Simulation summary

[r2SCAN meta-GGA] amorphous 56.2Ga2O3–43.8SiO2 (mol%) (remark: a learned potential made the glass): total dielectric constant (electronic + ionic) = 8.21
[r2SCAN meta-GGA] amorphous Hf63Si27Ta10 oxide (remark: a learned potential made the glass): total dielectric constant (electronic + ionic) = 13.0
[r2SCAN meta-GGA] amorphous Ti49Ge34Al17 oxide (remark: a learned potential made the glass): total dielectric constant (electronic + ionic) = 14.9
[r2SCAN meta-GGA] amorphous Si51K28B16Li5 oxide (remark: a learned potential made the glass): total dielectric constant (electronic + ionic) = 5.55
[r2SCAN meta-GGA] amorphous Si0.79B0.21O0.889N0.671 (remark: a learned potential made the glass): total dielectric constant (electronic + ionic) = 5.26
[r2SCAN meta-GGA] amorphous 47.2Nb2O5–41.5La2O3–11.3HfO2 (mol%) (remark: a learned potential made the glass): total dielectric constant (electronic + ionic) = 23.2
[r2SCAN meta-GGA] amorphous C50Si50 at 2.539 g/cm³ (remark: a learned potential made the glass): total dielectric constant (electronic + ionic) = 12.6
[r2SCAN meta-GGA] amorphous Hf0.86Si0.14O0.8N0.8 (remark: a learned potential made the glass): total dielectric constant (electronic + ionic) = 21.8
[r2SCAN meta-GGA] amorphous 75.1SiO2–10.5P2O5–14.4ZrO2 (mol%) (remark: a learned potential made the glass): total dielectric constant (electronic + ionic) = 5.07
[r2SCAN meta-GGA] amorphous As23Se57Te20 (remark: a learned potential made the glass): total dielectric constant (electronic + ionic) = 14.7
[r2SCAN meta-GGA] amorphous Si21Te79 (remark: a learned potential made the glass): total dielectric constant (electronic + ionic) = 19.3
[r2SCAN meta-GGA] amorphous Si0.7Al0.3O1.345N0.336 (remark: a learned potential made the glass): total dielectric constant (electronic + ionic) = 5.40